Computed values

RbPd$_3$O$_6$ (rubidium palladium oxide) in #12 by DFT-HSE06 -> calculated direct band gap 1.98 eV, calculated band gap with SOC 1.89 eV
(C$_6$H$_{16}$O$_2$N$_4$)F$_2$ in #14 by HSE06+D3 -> calculated direct band gap 5.01 eV, crystal density 1.43 g/cm³, energy above the convex hull of competing phases 129 meV/atom
Na$_2$ZnO$_2$ (sodium zinc oxide) in #14 by DFT-HSE06 -> calculated direct band gap 3.12 eV
AgRhS$_2$ (silver rhodium sulfide) in #11 by DFT-HSE06 -> calculated direct band gap 1.95 eV
AgPtO2 in P2/m by DFT-HSE06 -> calculated direct band gap 2.09 eV
MgZn2(AsO4)2 in P21/c by DFT-HSE06 -> calculated direct band gap 5.05 eV, calculated band gap with SOC 4.93 eV, crystal density 4.13 g/cm³, energy above the convex hull of competing phases -5 meV/atom
TlIn2GaSe4 in I222 by DFT-HSE06 -> calculated direct band gap 0.58 eV
ordered Mg$_{0.5}$Cd$_{0.5}$Br$_2$ in #166 by DFT-HSE06 -> calculated direct band gap 4.51 eV
chalcopyrite MgGeAs$_2$ by r2SCANh -> calculated direct band gap 1.71 eV, crystal density 4.18 g/cm³, energy above the convex hull of competing phases 5 meV/atom
NdBi$_2$O$_4$Cl in #123 by DFT-HSE06 (remark: 4f levels left out) -> calculated direct band gap 2.70 eV
Tl$_2$SnO$_3$ (thallium tin oxide) in #62 by r2SCANh -> calculated direct band gap 2.16 eV, crystal density 9.15 g/cm³, energy above the convex hull of competing phases -24 meV/atom
MgCd$_2$S$_3$ (magnesium cadmium sulfide) in #36 by DFT-HSE06 -> calculated direct band gap 2.98 eV
Cu$_2$ZnSiSeS$_3$ in #1 by DFT-HSE06 -> calculated direct band gap 2.68 eV
Sr$_2$PrInSe$_5$ (strontium praseodymium indium selenide) in #36 by DFT-HSE06 (remark: 4f levels left out) -> calculated direct band gap 2.12 eV
CdAs$_2$ (cadmium arsenide) in #98 by DFT-HSE06 -> calculated direct band gap 1.49 eV
BaCaMgP$_2$ (barium calcium magnesium phosphide) in #36 by DFT-r2SCAN -> calculated direct band gap 1.30 eV